First-principles data

According to AM05, the (11-20) face of ordered Ga0.6Al0.4P0.2Sb0.8 (R3m, #160) (t_film = 4.2 Å) (remark: doubtful: it includes the strain energy of another functional's geometry) has a surface energy σ of 0.4 J/m2.